Computed values

HSE06 with spin-orbit coupling gives PtSnS (Pca21) a difference between the direct and fundamental band gaps (HSE06+SOC) of 0.20 eV and a HSE06 band gap reduction due to spin-orbit coupling of -0.01 eV.
HSE06 with spin-orbit coupling gives Cu2ZnGeS4 (copper zinc germanium sulfide) (#7) a difference between the direct and fundamental band gaps (HSE06+SOC) of 0.00 eV and a HSE06 band gap reduction due to spin-orbit coupling of 0.00 eV.